First-principles data

- orthorhombic Nb2PdSi2 [Immm], -1.5% [100] uniaxial strain: GGA-PBEsol density of states within about 0.2 eV of the Fermi level 0.338 states/eV per atom, energy relative to the unstrained cell 2.449 meV/atom, uniaxial stress, positive in tension -3.470 GPa
- HfV2TaC4 [Pmm2], on the lattice of TiV2TaC4: GGA-PBEsol density of states within about 0.2 eV of the Fermi level 0.394 states/eV per atom
- hexagonal cobalt monoboride [P6_3/mmc]: r²SCAN density of states within about 0.2 eV of the Fermi level 0.182 states/eV per atom, mean Fermi velocity 5.517 10⁵ m/s, Drude plasma energy (mean over directions) 4.325 eV, Drude plasma energy (in the basal plane) 4.044 eV, Drude plasma energy (along c) 4.838 eV, resistivity times mean free path, ρλ (mean over directions) 14.98 10⁻¹⁶ Ω m²
- tetragonal Bi2Cs2PbSr [P-4m2]: HSE density of states within about 0.2 eV of the Fermi level 0.211 states/eV per atom, shear modulus (Hill average) 4.81 GPa, Young's modulus (Hill average) 13.05 GPa, elastic constant C11 23.65 GPa, elastic constant C12 10.60 GPa, elastic constant C13 11.76 GPa
- tetragonal AsCuNi [P4/nmm], lattice fixed to that of NiZnAs: GAM density of states within about 0.2 eV of the Fermi level 0.722 states/eV per atom
- cubic NPdV3 [Pm-3m]: HSE density of states within about 0.2 eV of the Fermi level 0.632 states/eV per atom, shear modulus (Hill average) 44.32 GPa, Young's modulus (Hill average) 125.8 GPa, elastic constant C11 287.1 GPa, elastic constant C12 246.1 GPa, elastic constant C44 73.86 GPa
- LaScS2 [P4/mmm]: HISS density of states within about 0.2 eV of the Fermi level 0.511 states/eV per atom, mean Fermi velocity 7.097 10⁵ m/s, shear modulus (Hill average) 40.99 GPa, Young's modulus (Hill average) 107.4 GPa, elastic constant C11 146.8 GPa, elastic constant C12 104.5 GPa
- D019 titanium trialuminide: GGA-PBEsol density of states within about 0.2 eV of the Fermi level 0.618 states/eV per atom
- tetragonal Bi2ScV2Zr [I4mm]: LDA density of states within about 0.2 eV of the Fermi level 0.659 states/eV per atom
- Cu2AlBiO6 [R3]: r²SCAN density of states within about 0.2 eV of the Fermi level 0.553 states/eV per atom, spin polarisation near the Fermi level -97.41 %, largest spin moment on one atom 0.714 μB
- monoclinic Au4HfMn [C2/m]: r²SCAN density of states within about 0.2 eV of the Fermi level 0.318 states/eV per atom, spin polarisation near the Fermi level 21.09 %, largest spin moment on one atom 4.363 μB
- Hf2Ga [I4/mmm], on the lattice of Ti2Ga: r²SCAN density of states within about 0.2 eV of the Fermi level 0.551 states/eV per atom, mean Fermi velocity 4.744 10⁵ m/s, Drude plasma energy (mean over directions) 4.919 eV, Drude plasma energy (in the basal plane) 5.653 eV, Drude plasma energy (along c) 2.946 eV, resistivity times mean free path, ρλ (mean over directions) 12.20 10⁻¹⁶ Ω m²
- tetragonal GeZnZr2 [P4/mmm]: optB88-vdW density of states within about 0.2 eV of the Fermi level 0.850 states/eV per atom, mean Fermi velocity 3.663 10⁵ m/s
- Rh3PtGa2 [P-3m1]: LDA density of states within about 0.2 eV of the Fermi level 0.567 states/eV per atom
- monoclinic Fe5Ga [C2/m], +2.4% [010] uniaxial strain: r²SCAN density of states within about 0.2 eV of the Fermi level 0.499 states/eV per atom, spin polarisation near the Fermi level -24.37 %, largest spin moment on one atom 2.748 μB, energy relative to the unstrained cell 5.175 meV/atom, uniaxial stress, positive in tension 5.572 GPa
- Hf2ZrN [Cmmm]: r2SCAN+SOC density of states within about 0.2 eV of the Fermi level 0.418 states/eV per atom, mean Fermi velocity 4.200 10⁵ m/s
- SrPt2B2C [I4/mmm]: LDA density of states within about 0.2 eV of the Fermi level 0.141 states/eV per atom
- cubic CrFe4Ni [F-43m]: r²SCAN density of states within about 0.2 eV of the Fermi level 0.769 states/eV per atom, spin polarisation near the Fermi level -33.22 %, largest spin moment on one atom 3.344 μB
- orthorhombic AgAu6Pd [Cmmm], lattice fixed to that of Au6LiAg: GGA-PBEsol density of states within about 0.2 eV of the Fermi level 0.317 states/eV per atom
- trigonal Al3GaN3P [P3m1]: rVV10 density of states within about 0.2 eV of the Fermi level 0.162 states/eV per atom
- SnGe [Pmma]: HSE density of states within about 0.2 eV of the Fermi level 0.038 states/eV per atom
- monoclinic CMo2N2Ta [Cm]: r²SCAN density of states within about 0.2 eV of the Fermi level 0.289 states/eV per atom, Drude plasma energy (mean over directions) 3.870 eV, resistivity times mean free path, ρλ (mean over directions) 15.78 10⁻¹⁶ Ω m²
- PdAlTe4 [C2/m], -0.8% biaxial strain in the (001) plane: GGA-PBEsol density of states within about 0.2 eV of the Fermi level 0.468 states/eV per atom, energy relative to the unstrained cell 0.896 meV/atom, mean in-plane stress, positive in tension -0.802 GPa
- Pd7Sn [Fm-3m]: SOGGA density of states within about 0.2 eV of the Fermi level 1.206 states/eV per atom